First-principles data

Hg0.5625Mg0.4375S0.625Se0.375/MgSe interface, pseudomorphic on InP(001)
functional: HSE06 + SOC
electron barrier from the first layer into the second: 1.470 eV
hole barrier from the first layer into the second: 0.546 eV
computed first layer's gap: 1.508 eV
computed second layer's gap: 3.524 eV